Simulation summary

| Formula | Symmetry | Case | Functional | Remark | ΔEf [eV atom⁻¹] | experiment |
|---|---|---|---|---|---|---|
| LaYAl2O6 | #121 | - | GGA-PBEsol | doubtful: it includes the strain energy of another functional's geometry | -3.45 | - |
| Al3AsS3 | #160 | - | rSCAN | doubtful: it includes the strain energy of another functional's geometry | -0.09 | - |
| ordered Al0.75Ga0.25P0.25As0.75 | #25 | - | LDA | - | -0.48 | - |
| MnFeCoGa | #216 | - | r²SCAN | doubtful: it includes the strain energy of another functional's geometry | -0.04 | - |
| Ta3NbCo8 | R3m | - | GGA-PBE | - | -0.20 | - |
| Na2CuSbO4 | #187 | - | GGA-PBE | - | -1.02 | - |
| Ga2AlP3 | #8 | Cm atomic arrangement with 44% mixed pairs | SCAN | doubtful: it includes the strain energy of another functional's geometry | -0.55 | - |
| TiCo2Cu | P3m1 | - | r²SCAN | doubtful: it includes the strain energy of another functional's geometry | 0.14 | - |
| Hg2BiBr | #160 | - | PBEsol+D3(BJ) | doubtful: it includes the strain energy of another functional's geometry | -0.06 | - |
| SnMoO5 | #38 | - | GGA-PBE | - | -1.57 | - |
| AgCuCl2 | #166 | - | GGA-PBEsol | - | -0.34 | - |
| TaNbO5 | #6 | - | GGA-PBEsol | - | -2.83 | - |
| LuFeCrO4 | #160 | - | MS2 | doubtful: it includes the strain energy of another functional's geometry | -2.39 | - |
| Ta2NbAl6 | C222 | - | MACE-MPA-0 (machine-learned potential) | - | -0.19 | - |
| Pb3SSe2 | P-3m1 | - | GGA-PBE | doubtful: it includes the strain energy of another functional's geometry | -0.55 | - |
| Ta2C | #227 | - | GGA-PBE | - | -0.50 | Ta2C (P-3m1): formation enthalpy = -197.5 kJ/mol (298 K) |
| NiAgIn | P63/mmc | - | GGA-PBEsol | - | 0.17 | - |
| V4CN3 | #47 | - | GGA-PBE | doubtful: it includes the strain energy of another functional's geometry | -0.87 | - |
| PbHgS2 | #140 | - | r²SCAN | - | -0.31 | - |
| RuPdNi2Si4 | #6 | - | GGA-PBEsol | - | -0.63 | - |
| Al6Sb5As | Pm | - | WC | doubtful: it includes the strain energy of another functional's geometry | -0.18 | - |
| InGaAlP3 | #44 | - | GGA-PBEsol | - | -0.38 | - |
| tetradymite-type Bi2Se2Te | - | - | rVV10 | - | -0.30 | formation enthalpy = -128 kJ/mol |
| Ba2AuInCl8 | #99 | - | GGA-PBE | doubtful: it includes the strain energy of another functional's geometry | -1.56 | - |
| RuCo3Si8 | #12 | - | LDA | doubtful: it includes the strain energy of another functional's geometry | -0.51 | - |
| SrPbHf2O6 | P4/mmm | - | TPSS | doubtful: it includes the strain energy of another functional's geometry | -3.01 | - |
| TaInS2 | #187 | - | GGA-PBEsol | - | -1.03 | - |
| Ru2GaP | #4 | - | GGA-PBE | - | -0.41 | - |
| Fe5Pt3Ni2 | #123 | - | SevenNet-0 (machine-learned potential) | - | -0.13 | - |
| BiTlTe2 | #140 | - | WC | doubtful: it includes the strain energy of another functional's geometry | -0.16 | - |
| phenacite-type Ge3N4 | - | - | SevenNet-0 (machine-learned potential) | - | -0.12 | Ge3N4 (phase not stated): formation enthalpy = -61.9 kJ/mol, or -0.0917 eV/atom (298 K) |
| MgSnN2 | #115 | - | PET-OMat-S (machine-learned potential) | - | -0.38 | - |